DFT results

Crystal, Symmetry, System, Method, Remark, Result
hexagonal Zr3NiCu2Al3(10-10) surface, P-62m, t_film = 16.9 Å, BEEF-vdW, -, DOS near EF (about ±0.2 eV) 0.669 states/eV per atom
HfSTe, -, sheet, DFT-HSE06, -, IP 5.3 eV
triclinic Pb4MgSe3S2, P1, -, PET-MAD-S 1.6 (machine-learned potential), -, isotropic aggregate VS 1.812 km/s; ΘD (elastic) 200.2 K
tetragonal BaPd2GeAs, I4/mmm, "neutral Ge-on-As antisite defect (Ge(As)), supercell size: 30 atoms, reference: pure elements", r2SCAN+rVV10, -, formation enthalpy 0.6 eV
antiperovskite Ba3SnO, -, "As-on-O substitution (As(O)), on 1 of 8 sublattice sites", BEEF-vdW, doubtful, substitution energy E_sub 4.9 eV
rhombohedral Ga3N2P, R3, "Mn-on-Ga substitution (Mn(Ga)) (next to 3 N and 1 P), on 1 of 24 sublattice sites", MS-B86bl, -, total magnetic moment per cell 4 μB; maximum site-projected spin moment 3.830 μB
hexagonal Hf2PdAl3, P63/mmc, "neutral Pd-on-Al antisite defect (Pd(Al)), supercell size: 36 atoms, reference: pure elements", DFT-r2SCAN, -, formation enthalpy -0.2 eV
tetragonal AuAg2SiSe4(100) surface, I-42m, t_film = 11.5 Å, BEEF-vdW, doubtful: it includes the strain energy of another functional's geometry, surface energy 0.2 J m⁻²
tetragonal Y2PtAg(110) surface, P4/mmm, t_film = 9.9 Å, HSEsol, -, vacuum work function 3.2 eV
orthorhombic Ti4N3, Cmmm, "W-on-Ti substitution (W(Ti)) (5-fold site), on 1 of 16 sublattice sites", HISS, -, DOS near EF (about ±0.4 eV) 0.333 states/eV per atom
Sr2AgZn4Ga3, P-4m2, "neutral Zn interstitial, 30-atom cell", DFT-r2SCAN, -, displacement d_max of the most displaced host atom 0.934 angstrom
L12 PuPd3(111) surface, -, t_film = 7.0 Å, DFT-PBEsol, -, DOS near EF (about ±0.2 eV) 6.035 states/eV per atom
tetragonal Ti3TaCoAl5(110) surface, P4mm, t_film = 5.9 Å, r2SCAN+rVV10, "doubtful: the cells may be in different spin or electronic states, so their differences needn't come from the stated change", vacuum work function 4.3 eV
tetragonal Zr3In, I4/mmm, "neutral Zr vacancy defect (Vac(Zr)) (site 2 of 2), 36-atom simulation cell, Zr-rich chemical potentials", BEEF-vdW, doubtful: it includes the strain energy of another functional's geometry, formation enthalpy 2.0 eV
chalcopyrite AgGaS2, I-42d, "Sc-on-Ag substitution (Sc(Ag)), on 1 of 16 sublattice sites", DFT (LDA), "doubtful: the moment doesn't fit the electron count, so bands are partly filled on this k-mesh", total magnetic moment per cell 1.738 μB; maximum site-projected spin moment 0.854 μB
Pd6Ag2B, Fm-3m, "neutral B vacancy, 36-atom cell", DFT-r2SCAN, doubtful, DOS near EF (about ±0.4 eV) 0.637 states/eV per atom
tetragonal Tl2PdBr4, P4/mmm, "neutral Br-on-Tl antisite defect (Br(Tl)), supercell size: 28 atoms, reference: pure elements", r2SCAN+rVV10, -, formation enthalpy 3.0 eV
orthorhombic TiRu6Si5, Cmmm, -, DFT-PBEsol, -, atomic volume 13 A^3/atom
monoclinic Nb8Fe2PdSb4, C2, "Mo-on-Nb substitution (Mo(Nb)), on 1 of 16 sublattice sites", DFT-HSE06, doubtful: the cell isn't fully relaxed, substitution energy E_sub 0.8 eV
hexagonal Ta4Cu3, P6/mmm, -, WC, -, theoretical electronic band gap 0.0 eV
orthorhombic Y2MnPt3Al4, C222, "Cd-on-Al substitution (Cd(Al)) (site 2 of 3), on 1 of 12 sublattice sites", DFT-PBEsol, -, substitution energy E_sub 1.4 eV
Pt5Cu7, P3m1, "Li substituting for Cu (site 6 of 7), 14.3% Li", OFR2, -, DOS near EF (about ±0.4 eV) 0.490 states/eV per atom
tetragonal Y4Ge2N, I4/mmm, "Sn-on-Ge substitution (Sn(Ge)), on 1 of 10 sublattice sites", DFT (LDA), doubtful: it includes the strain energy of another functional's geometry, substitution energy E_sub 0.1 eV
orthorhombic YbCoNiSi2, F222, -, DFT-PBEsol, -, total magnetic moment per atom 0.0 μB per atom